crystal; space group; system; method; remark; result
beta-Si₃N₄; -; phosphorus interstitial (Pᵢ), defect charge +2, spin moment 1 μB, 1×10²⁰ defects per cm³, 300 K, BTE-RTA, phonon-electron scattering not included; PBEsol (partly with r2SCAN force constants) + T-matrix and Boltzmann transport; "the same calculation in r2SCAN missed its lab check on dopants that give free carriers; the defect's scattering is probably a little low; leaves out scattering by the defect's spin or reorientation; this method makes the pure crystal's conductivity far too high"; "phonon frequency at 50% cumulative lattice thermal conductivity 3.8 THz; phonon mean free path (MFP) at which cumulative κ reaches 50% of the total 170 nm"
Pd₂Si; P-62m; yttrium substituting for palladium (Y_Pd), lowest-energy inequivalent site; optB86b-vdW on r2SCAN geometries; not checked against measurements; Y impurity formation energy, referenced to bulk Y and bulk Pd -0.64 eV
InGaZnO₄; P2/m; complex of nitrogen substituting for oxygen and nitrogen substituting for oxygen (N_O–N_O), Ga and Zn ordered in rows, charge +2, spin 1, on the O site with 2 Ga and 2 Zn at a mean 1.99 Å and the O site with 3 In and 1 Zn at a mean 2.12 Å, about C1 symmetry, nucleus: N with 1 N at 1.29 Å, 1 Ga at 2.00 Å and 2 Zn at 2.08 to 2.19 Å, part of the defect, 1.29 Å from the atom with the most spin; HSE06; the ground state is unsure; "¹⁴N principal hyperfine coupling constant (smallest in magnitude) -5.72 MHz; intermediate-magnitude principal value of the ¹⁴N hyperfine tensor 13.4 MHz; ¹⁴N hyperfine A-tensor eigenvalue with the largest absolute value 30.8 MHz; core-polarization contribution to the ¹⁴N isotropic hyperfine coupling constant -17.9 MHz"
the reaction AlH3I* → AlH3* + I* on Al-terminated D023-ZrAl3(110); -; -; optB88-vdW//rev-vdW-DF2; this method puts whole depositions too far uphill; energy of reaction with all species adsorbed separately -0.36 eV
interstitial H near Si₃N₄ on polar GaN faces; -; 2.5 Å into the GaN from interface 2, the N face, (000-1), of GaN against Si3N4, bonded to 1 N at charge +1, bonded to 2 Ga at charge -1, Fermi level at the VBM of GaN, against H2 molecules; HSE06; "one site in one model; the H stays a proton, with its electrons on the stack's own atoms; not checked against measurements"; formation energy for a defect charge of 0 1.67 eV
an isolated pair of neutral Re and Tl atoms; -; lowest electronic state found, the interaction energy over the bare nuclei's repulsion; scalar-relativistic r2SCAN; "not checked against measurements; lacks spin-orbit coupling, which matters here"; "screening function at an interatomic distance of 1.2 Å 0.00197; screening function at an interatomic distance of 1.3 Å 0.00141; screening function at an interatomic distance of 1.4 Å 0.00101; screening function at an interatomic distance of 1.5 Å 0.000719; screening function at an interatomic distance of 1.6 Å 0.000509; screening function at an interatomic distance of 1.8 Å 0.000235"
cubic GaAs; -; complex of a hydrogen interstitial and selenium substituting for arsenic (Hᵢ–Se_As), lowest-energy configuration for each charge state; DD-r2SCAN; -; "relaxation volume in charge state 0 7.5 Å³; dE_f/dε for biaxial strain in the (001) plane, tension positive, q = 0 -40 meV/%; dE_f/dε for uniaxial stress ∥ [110] (ε > 0 in tension, q = 0, min. over orientations) -27 meV/%; strain derivative of the defect formation energy for uniaxial stress along [110] (tensile strain positive), charge state 0, maximum over defect orientations -13 meV/%"
PtAl₂; Fm-3m; freestanding NW (wire axis ∥ [100], D = 0.82 nm), periodic Al₁₂Pt₆ cell of 18 atoms, current parallel to the wire, at 300 K; RPBE on rescaled r2SCAN geometries; not checked against measurements; "ballistic conductance for a Fermi level shift of -0.2 eV 3.26 G₀; ballistic conductance for a Fermi level shift of -0.1 eV 3.83 G₀; ballistic conductance for a Fermi level shift of +0.1 eV 3.58 G₀; ballistic conductance for a Fermi level shift of +0.2 eV 2.39 G₀"
amorphous In-Ga-Zn-O (In:Ga:Zn = 1:3:6); -; "O atom (neighbours Zn at 1.92 Å (which has 4 O), Zn at 1.92 Å (4 O), Zn at 1.96 Å (4 O), In at 2.15 Å (6 O); 2.64 Å from the defect) at an O vacancy (charge +2; the missing O was bonded to 1 Ga and 2 Zn; nearest metals Zn at 2.3 Å, Zn at 2.4 Å, Ga at 2.5 Å, Zn at 2.9 Å and Ga at 3.0 Å)"; HSE06 ΔSCF on r2SCAN geometries; "not checked against measurements; a learned potential made the glass; without the cell's charged background, about 0.2 eV higher per unit of positive charge"; O 1s core-level shift (CLS) from the mean O binding energy in the pristine film 0.17 eV
amorphous In-Zn oxide (In:Zn = 5:1); -; O atom (neighbours Zn at 2.07 Å (which has 5 O), In at 2.08 Å (5 O), In at 2.10 Å (6 O), In at 2.20 Å (6 O)), defect-free, quenched sample 1, 1 eV broadening, energy scale calibrated to ZnO's measured peak; r2SCAN with half a core hole; "such values missed their lab check; a learned potential made the glass"; "E_onset (O K-edge, σ = 0.25 Mb) 531.33 eV; center of mass of the O K-edge XAS spectrum between 528 and 548 eV 538.92 eV; O K-edge NEXAFS peak position (1st of 3) 533.0 eV; energy of the 2nd of 3 peaks in the O K-edge XANES 538.8 eV; O K-edge XAS peak energy E_peak (3rd of 3) 540.5 eV"
the aqueous cleavage of the Ga-As bond of Ga(OH)2(H2O)-AsH2 (a cluster model of GaAs) by HF; -; 1 further explicit water, etchant at 1 mol/L, a path on which the metal first binds the new group; r2SCAN-D4/SMD//B3LYP-D4; "this method missed its lab check; in ωB97M-V/SMD it lies below a neighboring minimum, so is no barrier from that side; includes the metal's uptake of water; the metal may hold too few waters"; Gibbs free energy of TS3 (Ga-As bond cleavage) relative to the separated reactants at 25 °C -7.3 kJ mol⁻¹
gas-phase ion-pair formation e⁻ + SbH2(OSiMe3) → SbH(OSiMe3)⁺ + H⁻ + e⁻; -; -; CCSD(T)//ωB97X-D3(BJ); not checked against measurements; thermodynamic threshold (T = 0 K) 9.50 eV
α-Ga2O3 (R-3c) with Ge on 3.12% of the Ga sites (1.3×10²¹ cm⁻³); -; periodic array of neutral dopants, at the undoped r2SCAN lattice, no spin-orbit coupling; r2SCAN; not checked against measurements; "εF − εc for rigid undoped-host bands at matched electron concentration 1.280 eV; rigid-band density of states at the Fermi level of the undoped host at the same electron concentration 2e+21 per eV per cm³"
the reaction H2O* + O* → 2 OH* on Al/Rh-terminated RhAl(110) precovered with 8.9 O per nm²; -; 1.01 nm² cell; r2SCAN+rVV10//rev-vdW-DF2; "not checked against measurements; the surface itself rearranges; the layer rearranges into a higher form than its reference, and a lower one may exist; may include a further rebuilding of the surface"; energy of reaction with all species adsorbed separately -0.83 eV
non-crystalline In₂O₃; -; "O atom (bonded to 4 In; 2.74 Å from the defect) at interstitial H (charge -1; as a hydroxyl; nearest metals In at 2.6 Å, In at 2.7 Å, In at 2.7 Å, In at 2.7 Å and In at 2.9 Å)"; r2SCAN; "not checked against measurements; a learned potential made the glass; it may ionize in a larger cell; metals trap two of the electrons, and in HSE06 such forms are almost never as stable as charge +1; without the cell's charged background, about 0.2 eV higher per unit of positive charge; with the core hole its sign may differ"; "initial-state O 1s core-level binding energy shift relative to the O average in the defect-free film 0.06 eV; O 1s binding energy shift in the initial-state approximation, relative to the same atom without the defect 0.19 eV"
wurtzite ZnO; -; complex of a vacant oxygen site and lithium substituting for zinc (Vac_O–Li_Zn), charge 0, spin 1/2, about Cs symmetry, nucleus: Zn with 3 O at 1.93 to 1.94 Å, 3.27 Å from the atom with the most spin; PBEsol on HSE06 geometries; "this charge is never the stable one; the isotropic part lacks core polarization"; "⁶⁷Zn Fermi contact parameter a 79.6 MHz; axial component (A∥ − A_iso)/2 of the ⁶⁷Zn hyperfine tensor 5.25 MHz"